We ran transition-state theory with Eckart tunneling on PBE0-D3(BJ)//ωB97X-D3(BJ) on the gas-phase oxidative addition PtCl2(CO) + PH3 → PtH(PH2)Cl2(CO) (remark: the same calculation in ωB97M-V missed its lab check on rates; in ωB97M-V at 300 °C it's limited by collisions, so only an upper bound; overstated, as the saddle lies below the reactants; may be far slower at low pressure; the pair may be trapped as a complex) and found that its log10 of the rate constant in cm³ molecule⁻¹ s⁻¹ (100 °C, high-pressure limit) is -9.4, its log10 of the rate constant in cm³ molecule⁻¹ s⁻¹ (200 °C, high-pressure limit) is -9.3, its log10 of the rate constant in cm³ molecule⁻¹ s⁻¹ (300 °C, high-pressure limit) is -9.3 and its log10 of the rate constant in cm³ molecule⁻¹ s⁻¹ (400 °C, high-pressure limit) is -9.3.
When the homogeneous gas-phase protolytic reaction between Al(CH3)I2 and HI producing AlI3 and CH4 is calculated with transition-state theory with Eckart tunneling on r2SCAN-D4//ωB97X-D3(BJ) (remark: the same calculation in ωB97M-V missed its lab check on rates), the log10 of the rate constant in cm³ molecule⁻¹ s⁻¹ (100 °C, high-pressure limit) is -15.2, the log10 of the rate constant in cm³ molecule⁻¹ s⁻¹ (200 °C, high-pressure limit) is -14.9, the log10 of the rate constant in cm³ molecule⁻¹ s⁻¹ (300 °C, high-pressure limit) is -14.8 and the log10 of the rate constant in cm³ molecule⁻¹ s⁻¹ (400 °C, high-pressure limit) is -14.6.
When the gas-phase protolysis Pt(CH3O)(CH3)(cod) + CH3OH → Pt(CH3O)2(cod) + CH4 (cod: 1,5-cyclooctadiene) is calculated with transition-state theory with Eckart tunneling on r2SCAN-D4//ωB97X-D3(BJ) (remark: the same calculation in ωB97M-V missed its lab check on rates), the log10 of the rate constant in cm³ molecule⁻¹ s⁻¹ (100 °C, high-pressure limit) is -34.3, the log10 of the rate constant in cm³ molecule⁻¹ s⁻¹ (200 °C, high-pressure limit) is -30.4, the log10 of the rate constant in cm³ molecule⁻¹ s⁻¹ (300 °C, high-pressure limit) is -27.8 and the log10 of the rate constant in cm³ molecule⁻¹ s⁻¹ (400 °C, high-pressure limit) is -25.9.
We ran transition-state theory with Eckart tunneling on CCSD(T)//ωB97X-D3(BJ) on the gas-phase protolysis TaCl5 + CH3CH2OH → Ta(CH3CH2O)Cl4 + HCl (remark: the same calculation in ωB97M-V missed its lab check on rates; overstated, as the saddle lies below the reactants; its basis overbinds saddles with such heavy atoms, so the barrier is probably too low) and found that its log10 of the rate constant in cm³ molecule⁻¹ s⁻¹ (100 °C, high-pressure limit) is -12.5, its log10 of the rate constant in cm³ molecule⁻¹ s⁻¹ (200 °C, high-pressure limit) is -12.9, its log10 of the rate constant in cm³ molecule⁻¹ s⁻¹ (300 °C, high-pressure limit) is -13.2 and its log10 of the rate constant in cm³ molecule⁻¹ s⁻¹ (400 °C, high-pressure limit) is -13.3.
We ran transition-state theory with Eckart tunneling on r2SCAN-D4//ωB97X-D3(BJ) on the gas-phase reaction MoCp2 + SiH3NHSiH3 → MoH(N(SiH3)2)Cp2 (second reactant: a molecular model of an imide bridge; surface modeled: silicon nitride) (remark: not checked against measurements; needs a change of spin, so may be far slower; another path, which needs no crossing of spins, may set the rate) and found that its log10 of the rate constant in cm³ molecule⁻¹ s⁻¹ (100 °C, singlet path, high-pressure limit) is -21.5, its log10 of the rate constant in cm³ molecule⁻¹ s⁻¹ (200 °C, singlet path, high-pressure limit) is -20.4, its log10 of the rate constant in cm³ molecule⁻¹ s⁻¹ (300 °C, singlet path, high-pressure limit) is -19.6 and its log10 of the rate constant in cm³ molecule⁻¹ s⁻¹ (400 °C, singlet path, high-pressure limit) is -19.0.
We ran transition-state theory with Eckart tunneling on r2SCAN-D4//ωB97X-D3(BJ) on the gas-phase ligand exchange Co(CH2CHCH2)(CO)3 + SiCl4 → CoCl(CO)3 + SiCl3CH2CHCH2 (remark: not checked against measurements; needs a change of spin, so may be far slower; another path, which needs no crossing of spins, may set the rate) and found that its log10 of the rate constant in cm³ molecule⁻¹ s⁻¹ (100 °C, triplet path, high-pressure limit) is -40.7, its log10 of the rate constant in cm³ molecule⁻¹ s⁻¹ (200 °C, triplet path, high-pressure limit) is -34.9, its log10 of the rate constant in cm³ molecule⁻¹ s⁻¹ (300 °C, triplet path, high-pressure limit) is -31.2 and its log10 of the rate constant in cm³ molecule⁻¹ s⁻¹ (400 °C, triplet path, high-pressure limit) is -28.5.
When the metathesis reaction SiH2(OCH3)2 + AlH3 → SiH3OCH3 + AlH2(CH3O) in the gas phase is calculated with transition-state theory with Eckart tunneling on PW6B95-D3(BJ)//ωB97X-D3(BJ) (remark: not checked against measurements; overstated, as the saddle lies below the reactants), the log10 of the rate constant in cm³ molecule⁻¹ s⁻¹ (100 °C, high-pressure limit) is -9.3, the log10 of the rate constant in cm³ molecule⁻¹ s⁻¹ (200 °C, high-pressure limit) is -9.3, the log10 of the rate constant in cm³ molecule⁻¹ s⁻¹ (300 °C, high-pressure limit) is -9.4 and the log10 of the rate constant in cm³ molecule⁻¹ s⁻¹ (400 °C, high-pressure limit) is -9.8.
When the gas-phase oxidative addition Ru(CH3)Cp(CO) + H2O → RuH(CH3)Cp(OH)(CO) is calculated with transition-state theory with Eckart tunneling on r2SCAN-D4//ωB97X-D3(BJ) (remark: the same calculation in ωB97M-V missed its lab check on rates; may be far slower at low pressure), the log10 of the rate constant in cm³ molecule⁻¹ s⁻¹ (100 °C, high-pressure limit) is -16.1, the log10 of the rate constant in cm³ molecule⁻¹ s⁻¹ (200 °C, high-pressure limit) is -15.7, the log10 of the rate constant in cm³ molecule⁻¹ s⁻¹ (300 °C, high-pressure limit) is -15.3 and the log10 of the rate constant in cm³ molecule⁻¹ s⁻¹ (400 °C, high-pressure limit) is -15.1.
When the gas-phase protolysis ZrClI3 + HI → ZrI4 + HCl is calculated with transition-state theory with Eckart tunneling on PW6B95-D3(BJ)//ωB97X-D3(BJ) (remark: the same calculation in ωB97M-V missed its lab check on rates), the log10 of the rate constant in cm³ molecule⁻¹ s⁻¹ (100 °C, high-pressure limit) is -18.1, the log10 of the rate constant in cm³ molecule⁻¹ s⁻¹ (200 °C, high-pressure limit) is -17.1, the log10 of the rate constant in cm³ molecule⁻¹ s⁻¹ (300 °C, high-pressure limit) is -16.4 and the log10 of the rate constant in cm³ molecule⁻¹ s⁻¹ (400 °C, high-pressure limit) is -15.9.
When the gas-phase protolysis Al(C2H5)2I + HI → Al(C2H5)I2 + C2H6 is calculated with transition-state theory with Eckart tunneling on PBE0-D3(BJ)//ωB97X-D3(BJ) (remark: the same calculation in ωB97M-V missed its lab check on rates), the log10 of the rate constant in cm³ molecule⁻¹ s⁻¹ (100 °C, high-pressure limit) is -12.7, the log10 of the rate constant in cm³ molecule⁻¹ s⁻¹ (200 °C, high-pressure limit) is -12.9, the log10 of the rate constant in cm³ molecule⁻¹ s⁻¹ (300 °C, high-pressure limit) is -12.9 and the log10 of the rate constant in cm³ molecule⁻¹ s⁻¹ (400 °C, high-pressure limit) is -13.0.
When the homogeneous gas-phase protolytic reaction between Mo(CH2CHCH2)4 and HI producing Mo(CH2CHCH2)3I and CH3CHCH2 is calculated with transition-state theory with Eckart tunneling on PBE0-D3(BJ)//ωB97X-D3(BJ) (remark: the same calculation in ωB97M-V missed its lab check on rates), the log10 of the rate constant in cm³ molecule⁻¹ s⁻¹ (100 °C, high-pressure limit) is -17.8, the log10 of the rate constant in cm³ molecule⁻¹ s⁻¹ (200 °C, high-pressure limit) is -16.8, the log10 of the rate constant in cm³ molecule⁻¹ s⁻¹ (300 °C, high-pressure limit) is -16.1 and the log10 of the rate constant in cm³ molecule⁻¹ s⁻¹ (400 °C, high-pressure limit) is -15.6.
When the gas-phase protolysis MoCp2Cl2 + HCOOH → Mo(HCOO)Cp2Cl + HCl is calculated with transition-state theory with Eckart tunneling on PBE0-D3(BJ)//ωB97X-D3(BJ) (remark: the same calculation in ωB97M-V missed its lab check on rates; spin-contaminated), the log10 of the rate constant in cm³ molecule⁻¹ s⁻¹ (100 °C, high-pressure limit) is -25.6, the log10 of the rate constant in cm³ molecule⁻¹ s⁻¹ (200 °C, high-pressure limit) is -23.3, the log10 of the rate constant in cm³ molecule⁻¹ s⁻¹ (300 °C, high-pressure limit) is -21.9 and the log10 of the rate constant in cm³ molecule⁻¹ s⁻¹ (400 °C, high-pressure limit) is -20.9.
We ran transition-state theory with Eckart tunneling on PW6B95-D3(BJ)//ωB97X-D3(BJ) on the gas-phase protolysis Ta(CH3)3(NH2)Cl + NH3 → Ta(CH3)3(NH2)2 + HCl (remark: the same calculation in ωB97M-V missed its lab check on rates; a lower saddle may exist) and found that its log10 of the rate constant in cm³ molecule⁻¹ s⁻¹ (100 °C, high-pressure limit) is -23.9, its log10 of the rate constant in cm³ molecule⁻¹ s⁻¹ (200 °C, high-pressure limit) is -21.7, its log10 of the rate constant in cm³ molecule⁻¹ s⁻¹ (300 °C, high-pressure limit) is -20.3 and its log10 of the rate constant in cm³ molecule⁻¹ s⁻¹ (400 °C, high-pressure limit) is -19.2.
We ran transition-state theory with Eckart tunneling on PBE0-D3(BJ)//ωB97X-D3(BJ) on gas-phase HF activation by Ru(CO)4 through oxidative addition to yield RuHF(CO)4 (remark: the same calculation in ωB97M-V missed its lab check on rates; may be far slower at low pressure) and found that its log10 of the rate constant in cm³ molecule⁻¹ s⁻¹ (100 °C, high-pressure limit) is -23.1, its log10 of the rate constant in cm³ molecule⁻¹ s⁻¹ (200 °C, high-pressure limit) is -21.0, its log10 of the rate constant in cm³ molecule⁻¹ s⁻¹ (300 °C, high-pressure limit) is -19.6 and its log10 of the rate constant in cm³ molecule⁻¹ s⁻¹ (400 °C, high-pressure limit) is -18.6.
When the homogeneous gas-phase protolytic reaction between SiH3OCH3 and H2 producing SiH4 and CH3OH is calculated with transition-state theory with Eckart tunneling on PBE0-D3(BJ)//ωB97X-D3(BJ) (remark: the same calculation in ωB97M-V missed its lab check on rates), the log10 of the rate constant in cm³ molecule⁻¹ s⁻¹ (100 °C, high-pressure limit) is -39.3, the log10 of the rate constant in cm³ molecule⁻¹ s⁻¹ (200 °C, high-pressure limit) is -33.6, the log10 of the rate constant in cm³ molecule⁻¹ s⁻¹ (300 °C, high-pressure limit) is -29.8 and the log10 of the rate constant in cm³ molecule⁻¹ s⁻¹ (400 °C, high-pressure limit) is -27.1.
We ran transition-state theory with Eckart tunneling on ωB97M-V//ωB97X-D3(BJ) on the gas-phase reaction between Hf(N(CH3)2)4 and Si2H6 that forms HfH(N(CH3)2)3 and CH3N(CH3)SiH2SiH3 (remark: not checked against measurements) and found that its log10 of the rate constant in cm³ molecule⁻¹ s⁻¹ (100 °C, high-pressure limit) is -18.9, its log10 of the rate constant in cm³ molecule⁻¹ s⁻¹ (200 °C, high-pressure limit) is -18.3, its log10 of the rate constant in cm³ molecule⁻¹ s⁻¹ (300 °C, high-pressure limit) is -17.8 and its log10 of the rate constant in cm³ molecule⁻¹ s⁻¹ (400 °C, high-pressure limit) is -17.4.
When the gas-phase abstraction Pt(MeCp)(CH3)3 + O → Pt(MeCp)(CH2)(CH3)2 + OH is calculated with transition-state theory with Eckart tunneling on PBE0-D3(BJ)//ωB97X-D3(BJ) (remark: not checked against measurements), the log10 of the rate constant in cm³ molecule⁻¹ s⁻¹ (100 °C, high-pressure limit) is -9.9, the log10 of the rate constant in cm³ molecule⁻¹ s⁻¹ (200 °C, high-pressure limit) is -10.4, the log10 of the rate constant in cm³ molecule⁻¹ s⁻¹ (300 °C, high-pressure limit) is -10.7 and the log10 of the rate constant in cm³ molecule⁻¹ s⁻¹ (400 °C, high-pressure limit) is -10.9.
We ran transition-state theory with Eckart tunneling on PW6B95-D3(BJ)//ωB97X-D3(BJ) on the gas-phase reaction Ru(cyclo[CHCHCHCHN])(EtCp) + C6H5OH → Ru(OC6H5)(cyclo[CHCHCHCHN]) + EtCpH (second reactant: a molecular model of a phenolic hydroxyl; surface modeled: an oxidised carbon mask, or a resist; EtCpH: 1-ethylcyclopentadiene) (remark: not checked against measurements; part of the path wasn't followed, so the barrier may be higher) and found that its log10 of the rate constant in cm³ molecule⁻¹ s⁻¹ (100 °C, high-pressure limit) is -42.3, its log10 of the rate constant in cm³ molecule⁻¹ s⁻¹ (200 °C, high-pressure limit) is -36.7, its log10 of the rate constant in cm³ molecule⁻¹ s⁻¹ (300 °C, high-pressure limit) is -33.0 and its log10 of the rate constant in cm³ molecule⁻¹ s⁻¹ (400 °C, high-pressure limit) is -30.5.
When the homogeneous gas-phase protolytic reaction between RuHF4 and H2 producing RuH2F3 and HF is calculated with transition-state theory with Eckart tunneling on CCSD(T)//ωB97X-D3(BJ) (remark: the same calculation in ωB97M-V missed its lab check on rates; a lower saddle may exist; one step's saddle wasn't found in DFT; needs a change of spin, so may be far slower; its basis overbinds saddles with such heavy atoms, so the barrier is probably too low), the log10 of the rate constant in cm³ molecule⁻¹ s⁻¹ (100 °C, quartet path, high-pressure limit) is -33.1, the log10 of the rate constant in cm³ molecule⁻¹ s⁻¹ (200 °C, quartet path, high-pressure limit) is -29.7, the log10 of the rate constant in cm³ molecule⁻¹ s⁻¹ (300 °C, quartet path, high-pressure limit) is -27.0 and the log10 of the rate constant in cm³ molecule⁻¹ s⁻¹ (400 °C, quartet path, high-pressure limit) is -24.8.
When the gas-phase silylation Ir(acac)(CO)2 + Si2Cl6 → Ir(SiCl3)(CO)2 + SiCl3OC(CH3)(CHC(CH3)(O)) (acac: acetylacetonate) is calculated with transition-state theory with Eckart tunneling on r2SCAN-D4//ωB97X-D3(BJ) (remark: not checked against measurements; part of the path wasn't followed, so the barrier may be higher; the pair may be trapped as a complex), the log10 of the rate constant in cm³ molecule⁻¹ s⁻¹ (100 °C, high-pressure limit) is -36.3, the log10 of the rate constant in cm³ molecule⁻¹ s⁻¹ (200 °C, high-pressure limit) is -32.0, the log10 of the rate constant in cm³ molecule⁻¹ s⁻¹ (300 °C, high-pressure limit) is -29.1 and the log10 of the rate constant in cm³ molecule⁻¹ s⁻¹ (400 °C, high-pressure limit) is -27.1.
We ran transition-state theory with Eckart tunneling on PW6B95-D3(BJ)//ωB97X-D3(BJ) on the oxidative addition reaction [Rh(acac)] + H2S → [RhH(acac)(SH)] in the gas phase (acac: acetylacetonate) (remark: the same calculation in ωB97M-V missed its lab check on rates; in ωB97M-V at 300 °C it's limited by collisions, so only an upper bound; a ground state's spin is unsure; needs a change of spin, so may be far slower; overstated, as the saddle lies below the reactants; may be far slower at low pressure) and found that its log10 of the rate constant in cm³ molecule⁻¹ s⁻¹ (100 °C, singlet path, high-pressure limit) is -9.4, its log10 of the rate constant in cm³ molecule⁻¹ s⁻¹ (200 °C, singlet path, high-pressure limit) is -9.3, its log10 of the rate constant in cm³ molecule⁻¹ s⁻¹ (300 °C, singlet path, high-pressure limit) is -9.3 and its log10 of the rate constant in cm³ molecule⁻¹ s⁻¹ (400 °C, singlet path, high-pressure limit) is -9.3.
We ran transition-state theory with Eckart tunneling on r2SCAN-D4//ωB97X-D3(BJ) on the gas-phase ligand exchange SiH2I2 + BBr3 → SiHBrI2 + BHBr2 (remark: not checked against measurements) and found that its log10 of the rate constant in cm³ molecule⁻¹ s⁻¹ (100 °C, high-pressure limit) is -25.6, its log10 of the rate constant in cm³ molecule⁻¹ s⁻¹ (200 °C, high-pressure limit) is -23.5, its log10 of the rate constant in cm³ molecule⁻¹ s⁻¹ (300 °C, high-pressure limit) is -22.2 and its log10 of the rate constant in cm³ molecule⁻¹ s⁻¹ (400 °C, high-pressure limit) is -21.2.
When HfCl4 + HN(CH3)2 → Hf(N(CH3)2)Cl3 + HCl (protonolysis, gas phase) is calculated with transition-state theory with Eckart tunneling on PBE0-D3(BJ)//ωB97X-D3(BJ) (remark: the same calculation in ωB97M-V missed its lab check on rates), the log10 of the rate constant in cm³ molecule⁻¹ s⁻¹ (100 °C, high-pressure limit) is -21.3, the log10 of the rate constant in cm³ molecule⁻¹ s⁻¹ (200 °C, high-pressure limit) is -19.7, the log10 of the rate constant in cm³ molecule⁻¹ s⁻¹ (300 °C, high-pressure limit) is -18.6 and the log10 of the rate constant in cm³ molecule⁻¹ s⁻¹ (400 °C, high-pressure limit) is -17.8.
When the gas-phase protolysis Nb((CH3)3CN)(N(CH3)2)3 + H2O2 → Nb((CH3)3CN)(N(CH3)2)2(OOH) + HN(CH3)2 is calculated with transition-state theory with Eckart tunneling on ωB97M-V//ωB97X-D3(BJ) (remark: this method missed its lab check on rates; part of the path wasn't followed, so the barrier may be higher; overstated, as the saddle lies below the reactants), the log10 of the rate constant in cm³ molecule⁻¹ s⁻¹ (100 °C, high-pressure limit) is -10.7, the log10 of the rate constant in cm³ molecule⁻¹ s⁻¹ (200 °C, high-pressure limit) is -11.6, the log10 of the rate constant in cm³ molecule⁻¹ s⁻¹ (300 °C, high-pressure limit) is -12.1 and the log10 of the rate constant in cm³ molecule⁻¹ s⁻¹ (400 °C, high-pressure limit) is -12.5.
When the gas-phase ligand exchange Hf(N(CH3)2)4 + SiCl4 → Hf(N(CH3)2)3Cl + SiCl3N(CH3)2 is calculated with transition-state theory with Eckart tunneling on PBE0-D3(BJ)//ωB97X-D3(BJ) (remark: not checked against measurements; a far lower saddle may exist; overstated, as the saddle lies below the reactants), the log10 of the rate constant in cm³ molecule⁻¹ s⁻¹ (100 °C, high-pressure limit) is -11.7, the log10 of the rate constant in cm³ molecule⁻¹ s⁻¹ (200 °C, high-pressure limit) is -12.8, the log10 of the rate constant in cm³ molecule⁻¹ s⁻¹ (300 °C, high-pressure limit) is -13.5 and the log10 of the rate constant in cm³ molecule⁻¹ s⁻¹ (400 °C, high-pressure limit) is -13.9.
We ran transition-state theory with Eckart tunneling on r2SCAN-D4//ωB97X-D3(BJ) on the gas-phase reaction MoOCl3 + CH3CH(CH3)OH → MoO(CH3CH(CH3)O)Cl2 + HCl (remark: the same calculation in ωB97M-V missed its lab check on rates; overstated, as the saddle lies below the reactants) and found that its log10 of the rate constant in cm³ molecule⁻¹ s⁻¹ (100 °C, high-pressure limit) is -12.5, its log10 of the rate constant in cm³ molecule⁻¹ s⁻¹ (200 °C, high-pressure limit) is -13.2, its log10 of the rate constant in cm³ molecule⁻¹ s⁻¹ (300 °C, high-pressure limit) is -13.7 and its log10 of the rate constant in cm³ molecule⁻¹ s⁻¹ (400 °C, high-pressure limit) is -14.0.
We ran transition-state theory with Eckart tunneling on ωB97M-V//ωB97X-D3(BJ) on TaBr5 + (CH3)3CNH2 → Ta((CH3)3CNH)Br4 + HBr (protonolysis, gas phase) (remark: this method missed its lab check on rates) and found that its log10 of the rate constant in cm³ molecule⁻¹ s⁻¹ (100 °C, high-pressure limit) is -20.0, its log10 of the rate constant in cm³ molecule⁻¹ s⁻¹ (200 °C, high-pressure limit) is -19.1, its log10 of the rate constant in cm³ molecule⁻¹ s⁻¹ (300 °C, high-pressure limit) is -18.4 and its log10 of the rate constant in cm³ molecule⁻¹ s⁻¹ (400 °C, high-pressure limit) is -18.0.
When the gas-phase abstraction Ni(dmap)2 + CH3 → Ni(CH3N(CH3)CH2CH(CH2)O)(dmap) + CH4 (dmap: 1-dimethylamino-2-propoxide) is calculated with transition-state theory with Eckart tunneling on ωB97M-V//ωB97X-D3(BJ) (remark: not checked against measurements), the log10 of the rate constant in cm³ molecule⁻¹ s⁻¹ (100 °C, high-pressure limit) is -19.7, the log10 of the rate constant in cm³ molecule⁻¹ s⁻¹ (200 °C, high-pressure limit) is -18.5, the log10 of the rate constant in cm³ molecule⁻¹ s⁻¹ (300 °C, high-pressure limit) is -17.6 and the log10 of the rate constant in cm³ molecule⁻¹ s⁻¹ (400 °C, high-pressure limit) is -16.9.
We ran transition-state theory with Eckart tunneling on CCSD(T)//ωB97X-D3(BJ) on the homogeneous gas-phase protolytic reaction between SnH(CH3)3 and H2 producing SnH2(CH3)2 and CH4 (remark: the same calculation in ωB97M-V missed its lab check on rates; its basis overbinds saddles with such heavy atoms, so the barrier is probably too low) and found that its log10 of the rate constant in cm³ molecule⁻¹ s⁻¹ (100 °C, high-pressure limit) is -49.2, its log10 of the rate constant in cm³ molecule⁻¹ s⁻¹ (200 °C, high-pressure limit) is -42.1, its log10 of the rate constant in cm³ molecule⁻¹ s⁻¹ (300 °C, high-pressure limit) is -37.0 and its log10 of the rate constant in cm³ molecule⁻¹ s⁻¹ (400 °C, high-pressure limit) is -33.3.
When the metathesis reaction MoOCl4 + In(CH3)3 → MoO(CH3)Cl3 + In(CH3)2Cl in the gas phase is calculated with transition-state theory with Eckart tunneling on ωB97M-V//ωB97X-D3(BJ) (remark: not checked against measurements; part of the path wasn't followed, so the barrier may be higher; overstated, as the saddle lies below the reactants), the log10 of the rate constant in cm³ molecule⁻¹ s⁻¹ (100 °C, high-pressure limit) is -14.2, the log10 of the rate constant in cm³ molecule⁻¹ s⁻¹ (200 °C, high-pressure limit) is -14.6, the log10 of the rate constant in cm³ molecule⁻¹ s⁻¹ (300 °C, high-pressure limit) is -14.8 and the log10 of the rate constant in cm³ molecule⁻¹ s⁻¹ (400 °C, high-pressure limit) is -15.0.
We ran transition-state theory with Eckart tunneling on PW6B95-D3(BJ)//ωB97X-D3(BJ) on the gas-phase ligand exchange Sc(MeCp)3 + Al(CH3)3 → Sc(MeCp)2(CH3) + Al(MeCp)(CH3)2 (remark: not checked against measurements; overstated, as the saddle lies below the reactants) and found that its log10 of the rate constant in cm³ molecule⁻¹ s⁻¹ (100 °C, high-pressure limit) is -16.1, its log10 of the rate constant in cm³ molecule⁻¹ s⁻¹ (200 °C, high-pressure limit) is -15.2, its log10 of the rate constant in cm³ molecule⁻¹ s⁻¹ (300 °C, high-pressure limit) is -15.2 and its log10 of the rate constant in cm³ molecule⁻¹ s⁻¹ (400 °C, high-pressure limit) is -15.2.
When the metathesis reaction WO(CH3)3F + Al(CH3)3 → WO(CH3)4 + Al(CH3)2F in the gas phase is calculated with transition-state theory with Eckart tunneling on PW6B95-D3(BJ)//ωB97X-D3(BJ) (remark: not checked against measurements; a lower saddle may exist; overstated, as the saddle lies below the reactants), the log10 of the rate constant in cm³ molecule⁻¹ s⁻¹ (100 °C, high-pressure limit) is -13.2, the log10 of the rate constant in cm³ molecule⁻¹ s⁻¹ (200 °C, high-pressure limit) is -13.6, the log10 of the rate constant in cm³ molecule⁻¹ s⁻¹ (300 °C, high-pressure limit) is -13.9 and the log10 of the rate constant in cm³ molecule⁻¹ s⁻¹ (400 °C, high-pressure limit) is -14.0.